Relaxed structures from a DFT study of the aqueous cleavage of the Ti-O bond of Ti(OH)3-OTi(OH)3 (a cluster model of TiO2) by NH3; 3 further explicit waters

They can include metastable forms and fragments. Learned potentials proposed many of the starting structures.

An intermediate (15 H, 1 N, 10 O and 2 Ti atoms, singlet), relaxed in B3LYP-D4 in a continuum of water:
28
pbc="F F F"
O -2.18 1.374 -0.089
Ti -0.442 2.027 -0.503
O -1.105 1.35 -2.53
O -0.08 2.57 1.279
O 0.784 0.771 -0.539
Ti 1.386 -0.851 0.361
O 0.944 -2.093 -1.017
O 0.964 0.312 2.209
O 3.037 -0.756 0.336
N 1.271 -2.474 1.875
O -0.101 3.651 -1.357
O -1.242 -1.143 0.75
O -1.039 -1.309 -2.656
H -0.318 -1.628 -2.046
H -0.533 1.663 -3.247
H -0.696 3.126 1.78
H 1.66 -2.536 -1.496
H 0.589 1.216 1.991
H -1.661 -0.306 0.438
H 1.783 -3.302 1.56
H 1.672 -2.202 2.776
H 0.309 -2.773 2.056
H 1.734 0.461 2.779
H -1.857 -1.687 -2.298
H -1.098 0.349 -2.597
H -1.456 -1.18 1.694
H -2.57 1.664 0.75
H 0.246 3.705 -2.26

The products' complex (15 H, 1 N, 10 O and 2 Ti atoms, singlet), relaxed in B3LYP-D4 in a continuum of water:
28
pbc="F F F"
O 1.474 0.796 0.436
Ti -0.066 0.197 1.957
O -0.846 -0.52 3.515
O -1.473 0.645 0.946
O 0.312 -1.545 1.231
Ti -0.679 -0.663 -2.38
O -0.926 -1.436 -3.825
O 2.12 -0.404 3.026
O -2.278 -0.26 -1.382
N -0.838 1.383 -3.167
O 0.353 1.868 2.699
O -0.468 -2.333 -1.078
O 1.133 -0.261 -1.948
H 1.533 1.755 0.311
H -1.07 0.103 4.222
H -1.833 0.303 0.07
H 2.829 0.054 2.548
H 1.149 -1.969 1.473
H 1.391 0.393 -0.481
H -0.701 2.074 -2.424
H -0.131 1.573 -3.882
H -1.749 1.579 -3.589
H 1.184 2.049 3.161
H -3.061 0.14 -1.787
H -1.267 -2.869 -0.956
H -0.16 -2.053 -0.142
H 2.179 -0.07 3.936
H 1.888 -0.528 -2.492

The reactants' complex (15 H, 1 N, 10 O and 2 Ti atoms, singlet), relaxed in B3LYP-D4 in a continuum of water:
28
pbc="F F F"
O -0.726 -2.403 -1.396
Ti -0.349 -1.514 0.192
O -1.011 -2.906 1.294
O 1.502 -1.914 0.389
O -0.011 0.169 -0.456
Ti 0.319 1.954 -0.17
O 0.194 2.166 1.711
O 1.885 2.293 -0.719
O -1.025 2.956 -1.049
N 3.25 -0.141 -0.78
O -3.162 1.281 -1.279
O -2.421 -0.723 0.359
O -0.269 -0.455 2.261
H -0.514 -1.966 -2.235
H -1.362 -2.783 2.187
H 1.757 -2.8 0.685
H 0.924 2.545 2.222
H 3.442 -0.424 -1.746
H -0.841 3.594 -1.754
H 4.138 -0.084 -0.272
H 2.622 -0.857 -0.323
H 2.777 0.801 -0.777
H -3.224 0.983 -2.199
H -2.412 1.932 -1.269
H -3.134 -1.378 0.382
H -2.703 -0.007 -0.276
H 0.414 -0.83 2.837
H -0.058 0.513 2.181

The reactants' complex (15 H, 1 N, 10 O and 2 Ti atoms, singlet), relaxed in B3LYP-D4 in a continuum of water:
28
pbc="F F F"
O -1.665 2.396 1.511
Ti -0.497 1.622 0.617
O -0.99 2.023 -1.261
O 0.892 1.188 1.934
O -1.163 -0.206 0.475
Ti -1.108 -1.649 -0.524
O -2.705 -2.561 -0.885
O -0.432 -2.856 0.761
O 0.432 -1.774 -1.647
N 1.716 -1.39 1.886
O -1.745 -0.282 -2.158
O 1.542 0.643 -0.856
O 0.836 3.419 0.284
H 1.212 -0.215 -1.215
H -1.711 2.661 -1.361
H 0.693 1.461 2.842
H -3.405 -2.102 -1.374
H 0.943 -1.997 1.526
H 1.079 -2.454 -1.407
H 1.393 -0.374 1.928
H 2.002 -1.708 2.817
H 2.519 -1.464 1.253
H -1.452 0.659 -1.899
H -1.366 -0.465 -3.031
H -0.213 -3.766 0.505
H 1.59 1.229 -1.625
H 0.412 4.15 -0.195
H 1.191 3.809 1.099
